crystal & space group & case & theory & mean density of states in a window of roughly ±0.4 eV centred on E$_{F}$ [states/eV per atom] \\
\hline
Sc2ZrNiCu2Ga3 & Amm2 & - & vdW-DF3-opt1 & 0.527 \\
PdZn$_{7}$ & #225 & point defect Al$_{\mathrm{Zn}}$ (next to 12 Zn), on 1 of 28 sublattice sites & AM05 & 0.272 \\